ordered Na0.5Li0.5CuBr2 (I222, no. 23)
functional: HSE06
calculated band gap: 3.64 eV

Pt3Al (P-6m2)
functional: HSE06
calculated band gap: 0.00 eV

Nb6VPt (Pm-3)
functional: LDA
calculated band gap: 0.00 eV

wurtzite CdSe (P63mc)
functional: DD-r2SCANH
calculated band gap: 1.67 eV
measured: band gap = 1.7 eV (bulk)

MgHf2Au3 (P4/mmm), at 5 GPa
functional: PBEsol
calculated band gap: 0.00 eV

Ru2PdAl2 (Fmm2)
functional: r2SCAN+rVV10
calculated band gap: 0.00 eV

GaAl2BSb4 (Pm)
functional: LDA
calculated band gap: 0.19 eV

Sc2BiO2 (I4/mmm, no. 139)
functional: HSE06
calculated band gap: 0.00 eV

Sr2InO3H (I4mm, no. 107)
functional: DD-r2SCANH
calculated band gap: 5.21 eV

Ag5Cu3 (P4/mmm, no. 123), uniaxially strained by -0.75% along [110]
functional: rMS-RPBEl
calculated band gap: 0.00 eV

ZrAuIn (F-43m, no. 216)
functional: GW (G₀W₀@r2SCAN)
calculated band gap: 0.67 eV

KTlO2 (P-3m1)
functional: PBEsol+D3
calculated band gap: 1.01 eV

Na2CaHfTe4 (P2/m, no. 10), (001) biaxial strain, ε = -0.8%
functional: WC
calculated band gap: 0.17 eV

ZrTi2O6 (Cm, no. 8)
functional: HSE06
calculated band gap: 4.74 eV

ZnSnSSe (P2/m)
functional: HSE06
calculated band gap: 0.00 eV

IrAsTe (Pmn21)
functional: SCAN+rVV10
calculated band gap: 0.16 eV

ordered Cd0.875Hg0.125S (P3m1, no. 156)
functional: HSE06
calculated band gap: 1.68 eV

ZnSiPSb (I212121, no. 24), using the ZnSiPAs cell parameters
functional: PBEsol
calculated band gap: 0.21 eV

ordered CuAl0.5In0.5Se2 (I-4, no. 82)
functional: HSE06
calculated band gap: 1.48 eV

SrAgGaGe2 (I-4m2, no. 119)
functional: r2SCAN
calculated band gap: 0.00 eV

RbCrF6 (R-3, no. 148), (0001) biaxial strain, ε = -1.2%
functional: PBEsol
calculated band gap: 0.00 eV

HfSiC2 (Cm), on the lattice of TiSiC2
functional: HSE06
remark: doubtful: a control may not isolate what it is meant to, or may not be quite as described
calculated band gap: 1.32 eV

Mg4AlGa3As4O4 (P1)
functional: r2SCAN
calculated band gap: 1.52 eV

TaSi (P-6m2, no. 187)
functional: TM
calculated band gap: 0.00 eV